Simulation summary

DFT (PBE) gives fcc platinum a density of states within about 0.2 eV of the Fermi energy of 1.869 states/eV per atom, an average band velocity magnitude at EF of 4.145 10⁵ m/s, a G_VRH of 59.80 GPa, a polycrystalline Young's modulus (Hill) of 166.2 GPa, a single-crystal elastic constant C11 of 313.5 GPa and a single-crystal elastic constant C12 of 219.8 GPa. In experiments on Pt (Fm-3m), the shear modulus is 59.7 GPa, the Young's modulus is 172 GPa (in tension), the C11 is 346.7 GPa (fcc, 298 K) and the C12 is 251 GPa (cubic, single crystal, 298 K).

r2SCAN meta-GGA predicts that cubic Au1 Li1 Mg1 Sn1 in F-43m has a density of states within about 0.2 eV of the Fermi energy of 0.145 states/eV per atom.